Calculated properties

SrCaNi2P2 [Aea2] was studied in r2SCAN meta-GGA, where its V/N equals 19.6 Å³ per atom.
Within DFT (PBEsol), CaPtCd [No. 189] is found to have a room-temperature resistivity of 10.6 μΩ cm.